First-principles data

scheelite-type KO₄I; PBEsol+D3; lowest Γ-point phonon frequency excluding acoustic modes (imaginary reported as negative) 70.60 1/cm
tetragonal CSi₃ [P-4m2, #115], under 9 GPa pressure; Tersoff (force field); lowest Γ-point phonon frequency excluding acoustic modes (imaginary reported as negative) 330.3 1/cm
trigonal AuCu₂ [P-3m1, #164], ε = -3% along [0001], all other strain components zero; revPBE; lowest Γ-point phonon frequency excluding acoustic modes (imaginary reported as negative) 73.67 1/cm
V6PtPd [P4/mmm]; MACE-MPA-0 (machine-learned potential); lowest Γ-point phonon frequency excluding acoustic modes (imaginary reported as negative) 104.4 1/cm
orthorhombic In₅ScN₆ [Pmm2, #25]; GGA-PBE; lowest Γ-point phonon frequency excluding acoustic modes (imaginary reported as negative) 59.71 1/cm
tetragonal SrPbZr₂O₆ [I4mm, #107]; MACE-MPA-0 (machine-learned potential); lowest Γ-point phonon frequency excluding acoustic modes (imaginary reported as negative) -105.7 1/cm
tetragonal ordered Zr₀.₅Hf₀.₅O₂ [P-4m2, #115], uniaxially strained by +2.4% along [110]; GGA-PBE; lowest Γ-point phonon frequency excluding acoustic modes (imaginary reported as negative) -34.19 1/cm; orientationally averaged electronic relative permittivity εr,∞ 5.275
tetragonal TaMoCo₆ [P4/mmm, #123]; EAM (force field); lowest Γ-point phonon frequency excluding acoustic modes (imaginary reported as negative) 77.17 1/cm
orthorhombic InSn [Cmme, #67], under 1.5 GPa pressure; GGA-PBE; lowest Γ-point phonon frequency excluding acoustic modes (imaginary reported as negative) 19.26 1/cm
alpha-HfNBr, under 6 GPa pressure; PBE+D3(BJ); lowest Γ-point phonon frequency excluding acoustic modes (imaginary reported as negative) 51.19 1/cm; orientationally averaged electronic relative permittivity εr,∞ 6.088
MgAlCH [P4/mmm]; r²SCAN; lowest Γ-point phonon frequency excluding acoustic modes (imaginary reported as negative) 199.3 1/cm
hexagonal close-packed Y; r²SCAN; lowest Γ-point phonon frequency excluding acoustic modes (imaginary reported as negative) 84.74 1/cm
wurtzite GaN [P63mc]; GGA-PBEsol; lowest Γ-point phonon frequency excluding acoustic modes (imaginary reported as negative) 137.9 1/cm; orientationally averaged electronic relative permittivity εr,∞ 5.847; vs measured: electronic permittivity = 5.35
trigonal ordered AlSe₀.₇₅S₀.₂₅ [P3m1, #156], +0.8% equibiaxial strain in (0001); PBE+D3(BJ); lowest Γ-point phonon frequency excluding acoustic modes (imaginary reported as negative) 23.35 1/cm; orientationally averaged electronic relative permittivity εr,∞ 6.563; static refractive index n(0) averaged over directions 2.562; linear birefringence (e-ray index minus o-ray index) -0.307
Sn2HfRuO6 [C2/m]; SevenNet-l3i5 (machine-learned potential); lowest Γ-point phonon frequency excluding acoustic modes (imaginary reported as negative) -44.00 1/cm
tetragonal AlBa₂NbO₆ [P4/mmm, #123]; GGA-PBEsol; lowest Γ-point phonon frequency excluding acoustic modes (imaginary reported as negative) 60.77 1/cm